Calculated properties

transition-state theory on r2SCAN+rVV10 (no better than guessing on published processes) predicts that the initial uptake of bis(cyclopentadienyl)ruthenium after the inhibitor bis(dimethylamino)dimethylsilane (100 Pa; a layer with a one-molecule gap in each cell wherever it stays) on clean ruthenium (0001) versus OH-terminated amorphous SiO2 (4.1 OH/nm²) (10 Pa precursor partial pressure) (remark: this method missed its lab check on sticking probabilities; first steps on ideal surfaces, not a film's selectivity; one patch of a glass that a learned potential made; the slab has a lower form; this approach missed its lab check on selectivity; uptake on Ru(0001) is rough; uptake on SiO2 may be too high) has an orders of magnitude by which uptake on Ru(0001) is faster than on SiO2 at 150 °C of 24.8, an orders of magnitude by which uptake on Ru(0001) is faster than on SiO2 at 250 °C of 21.0 and an orders of magnitude by which uptake on Ru(0001) is faster than on SiO2 at 350 °C of 18.4.